breakup of free CH2BrI⁻ (a cluster of weakly interacting fragments) into the CHBrI⁻ anion and neutral H
functional: ωB97M-V//ωB97X-D3(BJ)
remark: not checked against measurements
dissociation energy at 0 K: 3.44 eV

CH3NHCHCH2 adsorbed on Ru(0001)
functional: rev-vdW-DF2
remark: this method missed its lab check
adsorption energy (negative if bound): -2.11 eV
formation energy (against CH4(g), NH3(g) and H2(g)): 1.50 eV

SiOCN glass (H atomic fraction 11%, model stoichiometry Si40O40N18C10H14), reaction Si-O + H2 → Si-H + H-O of one molecule with one Si-O bond, for one 1.67 Å Si–O bond selected for low transition-state energy, attacked Si coordinated by 3 O and 1 C, leaving O by 2 Si, Si–O–Si angle 158°
functional: transition-state theory on r²SCAN+rVV10
remark: not checked against measurements; the glass is a bond-switching model; other bonds change too; may be several orders of magnitude too high; the highest of 2 saddles; rough, as the saddle's unstable mode wasn't resolved; no tunnelling or back reaction
log10 of the rate constant in s⁻¹ (once the molecule is beside the bond, 25 °C): -23.5
log10 of the rate per bond in s⁻¹ (in equilibrium with the gas at 1 bar, 25 °C): -26.9

reaction Co(acac)3(g) + 1/2 H2(g) + 2 SiH4(g) → CoSi2(s) + 2 CH2CO(g) + 5 C2H4(g) + CO(g) + 3 H2O(g), acac: acetylacetonate
functional: optB88-vdW//rev-vdW-DF2
remark: this method missed its lab check, putting depositions too far uphill
electronic reaction energy: 4.99 eV
reaction free energy with each gas at 1 bar (200 °C): -1.03 eV
reaction free energy with each gas at 1 bar (300 °C): -2.27 eV
reaction free energy with each gas at 1 bar (400 °C): -3.49 eV

a free-standing (011) film of 8 cation layers cut from polar orthorhombic (Pca21) ZrO2, polar axis c, with 2 H2O taken up on each face and 1 × (H⁺ taken off on the positive face and H⁺ added on the negative face) per 38 Å² cell
functional: r²SCAN+rVV10
remark: not checked against measurements
mean bond length of H2O bound to 1 cation (at the polarization's negative face): 2.33 Å
mean Bader charge of H2O bound to 1 cation (at the polarization's negative face): 0.02 e

IrAl (Pm-3m, No. 221), suspended 0.44 nm diameter [111]-oriented nanowire, 6 atoms/cell, cell formula Al3Ir3, 300 K, I ∥ wire axis
functional: PBEsol on rescaled r²SCAN geometries
remark: not checked against measurements
ballistic conductance: 2.61 G₀
ballistic conductance per cross-sectional area: 1.30 ×10¹⁵ S/m²
ratio to the bulk's ballistic conductance per area: 4.01
ratio to the bulk's conductivity (at the same constant relaxation time): 2.04
share of the ballistic conductance in the majority spin channel: 42 %

MgCp2 adsorbed on bare Si(100), with buckled dimers (p(2×2)), coverage 0.85 per nm², intact
functional: rev-vdW-DF2//r²SCAN+rVV10
remark: the same calculation in r2SCAN+rVV10 missed its lab check; partly dissociated, with a bond stretched by over 18%
adsorption energy (negative if bound): -1.96 eV

amorphous Si3N4 with 4.3×10¹⁴ cm⁻² NH2 and 4.3×10¹⁴ cm⁻² NH, Mo(CO)6 adsorbed on a full inhibitor layer of benzenethiol (bound by PhSH + NH2* → C6H5S* + NH3; 3.4 per nm²), 1.16 nm² surface unit cell
functional: transition-state theory on r²SCAN+rVV10
remark: not checked against measurements; one patch of a glass that a learned potential made; the slab has a lower form; with estimated vibrations
Arrhenius activation energy of molecular desorption (250 °C): 0.36 eV
log10 of the prefactor of molecular desorption in s⁻¹ (250 °C): 16.4
log10 of the rate constant of molecular desorption in s⁻¹ (150 °C): 12.1
log10 of the rate constant of molecular desorption in s⁻¹ (250 °C): 13.0

HfO2 (hafnium dioxide) (Pca21, No. 29), H_{O}, Wyckoff 4a site, coordinated by 4 Hf and 3 O, mean neighbour distance 2.33 Å
functional: DD-RSH-CAM
distance from the H atom to its nearest neighbour, Hf (charge +1): 2.11 Å
displacement of the H atom from the lattice site (charge +1): 0.16 Å
distance from the H atom to its nearest neighbour, Hf (charge -1): 1.95 Å
displacement of the H atom from the lattice site (charge -1): 1.45 Å

As on In's site in free-standing monolayer InSe
functional: DFT-HSE06
remark: such sites, shapes and spins missed their lab check
net spin moment (charge 0): 0.0 μB
distance from the As atom to its nearest neighbour, Se (charge 0): 2.43 Å
Bader charge of the As atom (charge 0): 0.24 e
net spin moment (charge -1): 1 μB
distance from the As atom to its nearest neighbour, Se (charge -1): 2.42 Å
Bader charge of the As atom (charge -1): 0.01 e

CO/Si0.5Ge0.5(100)-p(2×2), bare surface, buckled dimers, molecularly adsorbed at 0.82 per nm²
functional: r²SCAN+rVV10
remark: one random arrangement of the alloy
deformation energy of the surface: 0.15 eV
deformation energy of the adsorbate: 0.01 eV
interaction energy of the deformed adsorbate and surface: -1.29 eV
nonlocal dispersion term of the adsorption energy: -0.11 eV
zero-point energy change on adsorption: 0.07 eV
highest harmonic wavenumber of the adsorbate: 2070 cm-1

aqueous oxidation of the Si-As bond of SiH2(OH)-AsH2 (a cluster model of arsenic-doped silicon) by H2O2, stepwise oxidative pathway, 1 M etchant, 3 added explicit waters
functional: r²SCAN-D4/SMD//B3LYP-D4
remark: this method missed its lab check; the change with temperature is unreliable
log10 of the Eyring rate per bond in s⁻¹ (80 °C, 1 mol/L of etchant): 3.0